Computed values

formula, space group, case, method, ⁶⁹Ga quadrupole coupling constant [MHz], net spin within the atom's Voronoi cell [electrons]
wurtzite GaN, P63mc, "Li on Ga's site next to interstitial H, charge +1, spin 1, about Cs symmetry, nucleus: Ga with 4 N at 1.93 to 1.95 Å, 1.95 Å from the atom with the most spin, mean of 2 alike, the higher in isotropic coupling's size of 2 such", r2SCAN on HSE06 geometries, 11.3, -0.006